{"formula": "Sc4TiTaC5", "sg": "Cm", "case": "start: r²SCAN", "xc": "G0W0@r2SCAN", "G0W0 quasiparticle weight at the Fermi level (r2SCAN starting point)": 0.70, "G0W0/r2SCAN relative band narrowing at E_F [%]": -7, "G0W0 occupied bandwidth (r2SCAN starting point) [eV]": 4.91}